Simulation summary

compound & symmetry & system & method & remark & result \\
\hline
Ag2GeIn2S6 & Cc, #9 & neutral point defect V_Ge, Ge-rich & DFT-r2SCAN & - & formation energy 2.97 eV \\
BaC2CaO6 & P321, #150 & (11-22) slab, O termination above O, O and Ba3C2O4, from the bulk band edges & DFT-HSE06 & - & electron affinity 0.47 eV \\
CuO4S & Pnma, #62 & (011) slab, a half-occupied layer of CuO2 termination above O & DFT-r2SCAN & - & moment within spheres of topmost atoms (Cu) 0.65 μB \\
O9P2Ti2 & P-1, #2 & point defect Ta_Ti, site 2i at 0.28 0.77 0.15 & r2SCAN with HSE06 band edges & further charges may be stable & zero phonon line (hole capture at charge 0) 3.54 eV; relaxation energy (hole capture at charge 0) 1.17 eV; mean phonon energy (hole capture at charge 0) 104 meV; lower bound on the Huang Rhys factor (hole capture at charge 0) 11.3; classical barrier to nonradiative capture (hole capture at charge 0) 1.19 eV; emission peak if radiative (hole capture at charge 0) 2.37 eV \\
In4PtRh & P4/mmm, #123 & (001) slab, Pt termination above 2 In and, on the other side, 2 In termination above Rh & DFT-r2SCAN & - & mean surface energy 1.27 J/m²; mean tensile surface stress averaged over directions 0.3 N/m \\
C7H4BClF3KO & P21/c & - & DFT-HSE06 & - & computed layer band gap 4.22 eV \\
B2Co3Tm & P6/mmm, #191 & (11-20) slab, a half-occupied layer of Co termination above TmCoB2 & DFT-r2SCAN & 4f moments left out & moment within spheres of topmost atoms (Co) 1.67 μB \\
CuLa3Se7Si & P6_3, #173 & point defect Al_Si, in the growth that favours it most & r2SCAN+rVV10 with HSE06 band edges & - & formation energy with Fermi level in mid gap -0.55 eV \\